First-principles data

* Hf3S4Se2, sheet, +1% uniaxial strain in its plane, at right angles to a shortest lattice vector, other dimensions held: PBE orientationally averaged effective hole mass (harmonic average) 0.220 mₑ, strain-induced change in total energy 0.844 meV atom⁻¹, σ<sub>2D</sub> (uniaxial, tensile positive) 0.748 N/m
* V2Se5 in I4/mmm, at 4 GPa: r2SCAN (remark: doubtful: the k-mesh, or the interpolation on it, may be too coarse) mean density of states in a window of roughly ±0.2 eV centred on E<sub>F</sub> 0.648 states/eV per atom
* Ni<sub>2</sub>AuPb in Fm-3m, in the Ni<sub>2</sub>AuSn lattice: SCAN theoretical band gap E<sub>g</sub> 0.00 eV
* InGa5N6 in Cm, -1% biaxial strain in the (001) plane: PBEsol+D3(BJ) theoretical lowest direct band-gap energy E<sub>dir</sub> 1.278 eV
* Ca2SbF in P4/mmm: PBE atomic volume 25.3 Å³ per atom
* InGa<sub>2</sub>Al<sub>2</sub>As<sub>5</sub> in Cm, +1% isotropic strain within the (001) plane: r2SCAN orientationally averaged effective hole mass (harmonic average) 0.174 mₑ, strain-induced change in total energy 1.844 meV atom⁻¹, average in-plane stress (tensile positive) 1.264 GPa
* MoTe2, sheet: PBE (remark: without LO-TO splitting) ω<sub>max</sub>(Γ) 283 cm⁻¹
* Rb<sub>3</sub>Na<sub>2</sub>Br<sub>5</sub> in I4/mmm, +4.5% biaxial strain in (001), no Poisson relaxation: RPBE orientationally averaged effective hole mass (harmonic average) 2.485 mₑ, strain-induced change in total energy 13.27 meV atom⁻¹, average in-plane stress (tensile positive) 1.004 GPa
* Hf<sub>3</sub>ZrSe<sub>8</sub> in Pmm2: PBE theoretical lowest direct band-gap energy E<sub>dir</sub> 0.283 eV
* GaN (gallium nitride) in R-3m: PBEsol minimum optical phonon frequency ω<sub>min</sub> at the Γ point (imaginary modes negative) 106.6 cm⁻¹
* WMo in Imma: LDA mean density of states in a window of roughly ±0.2 eV centred on E<sub>F</sub> 0.546 states/eV per atom, mean Fermi velocity ⟨v<sub>F</sub>⟩ 7.310 10⁵ m/s
* Cd<sub>4</sub>S<sub>3</sub>Se in P3m1: LDA theoretical lowest direct band-gap energy E<sub>dir</sub> 0.606 eV
* BaSrRuO<sub>4</sub> in I4mm: PBE net magnetization 0.09 μ_B/atom
* Li8SrCdB4O12 in P2/m: PBE formation energy per atom -2.28 eV per atom
* ordered PbS0.25Se0.25Te0.5 in #69: PET-OMat-S (machine-learned potential) atomic volume 31.9 Å³ per atom
* Pb2ZrTiO6 in I4/m, -1% biaxial strain in the (110) plane: PBEsol ε<sub>zz</sub> (z normal to the (110) plane) 0.775 %
* CaMg<sub>2</sub>Sb<sub>2</sub> in P-3m1, +1.2% axial strain in the [1-100] direction: PBE+D3 (remark: doubtful: the cell isn't fully relaxed) orientationally averaged effective hole mass (harmonic average) 0.192 mₑ, strain-induced change in total energy 0.181 meV atom⁻¹, uniaxial stress (tension positive) 0.987 GPa
* BaTiO3 in Pm-3m, on the lattice of BaPbO3: SevenNet-0 (machine-learned potential) G<sub>VRH</sub> 26.95 GPa, aggregate Young's modulus Y (VRH) 70.99 GPa, c<sub>11</sub> 68.60 GPa, c<sub>12</sub> 62.63 GPa, c<sub>44</sub> 76.09 GPa [lab value: unstrained BaTiO3 (P4mm): Young's modulus = 105 GPa (ceramic, poled, typical value); unstrained BaTiO3 (tetragonal, P4mm): shear modulus = 67 GPa (293 K, polycrystal average from single-crystal data)]
* AlGaO3 in R3c: PET-OMat-S (machine-learned potential) atomic volume 9.4 Å³ per atom
* rock-salt calcium sulfide: r2SCAN theoretical band gap E<sub>g</sub> 2.80 eV [lab value: band gap = 4.41 eV]
* CuI (copper(I) iodide), 2D sheet, uniaxial strain ε<sub>yy</sub> = +1.5%, y in-plane and ⊥ shortest lattice vector: PBEsol+D3(BJ) electron affinity 2.56 eV
* Li<sub>2</sub>Sr<sub>6</sub>SbAsO<sub>12</sub> in R-3: PET-OMat-S (machine-learned potential) atomic volume 14.0 Å³ per atom
* Si<sub>5</sub>Ge<sub>3</sub> in P-43m, [110] axis strained by -2.25%, remaining dimensions unchanged: Tersoff (force field) (remark: without LO-TO splitting) ω<sub>max</sub>(Γ) 518 cm⁻¹
* HfO2 in P42/nmc, +0.8% uniaxial strain along [100]: MACE-MPA-0 (machine-learned potential) strain-induced change in total energy 0.407 meV atom⁻¹, uniaxial stress (tension positive) 1.422 GPa